Simulation summary

According to r²SCAN, the Σ77 (645)[11-2] symmetric tilt grain boundary in bcc W has a minimum W-W distance of 2.43 Å.